First-principles data

NbNaO2F2 (space group Cmc21, #36) (spin-unpolarized) was studied in r2SCAN+rVV10, where its mass per unit volume equals 3.80 g/cm³ and its E_coh equals 5.66 eV per atom.
Within r2SCAN, TiZr5 (space group P-62m, #189) is found to have a mass per unit volume of 6.21 g/cm³, a formation energy with respect to competing phases of 37 meV/atom, an E_coh of 5.49 eV per atom and an electronic density of states at the Fermi level N(EF) of 0.61 per eV per atom.
TiZnCu2S4 (space group I-4, #82) was studied in r2SCAN+rVV10, where its mass per unit volume equals 4.11 g/cm³, its formation energy with respect to competing phases equals 42 meV/atom and its E_coh equals 4.29 eV per atom.
Within r2SCAN, RuLa3 (space group Pnma, #62) is found to have a mass per unit volume of 6.90 g/cm³, a formation energy with respect to competing phases of 25 meV/atom, an E_coh of 4.77 eV per atom and an electronic density of states at the Fermi level N(EF) of 1.04 per eV per atom.
MgCa2SrSi2 (space group Pmc21, #26) was studied in r2SCAN+rVV10, where its mass per unit volume equals 2.63 g/cm³, its formation energy with respect to competing phases equals 22 meV/atom and its E_coh equals 3.49 eV per atom.
Hf6Ni8Be15 (space group Fm-3m) was studied in r2SCAN, where its mass per unit volume equals 8.54 g/cm³, its formation energy with respect to competing phases equals -11 meV/atom, its E_coh equals 4.99 eV per atom and its electronic density of states at the Fermi level N(EF) equals 0.54 per eV per atom.
NaBeF3 (space group P212121) was studied in r2SCAN+rVV10, where its mass per unit volume equals 2.61 g/cm³, its formation energy with respect to competing phases equals 24 meV/atom and its E_coh equals 4.87 eV per atom.
Cr2Ti2CN3 (space group P4/mmm) was studied in r2SCAN, where its mass per unit volume equals 5.66 g/cm³, its E_coh equals 5.95 eV per atom and its electronic density of states at the Fermi level N(EF) equals 0.22 per eV per atom.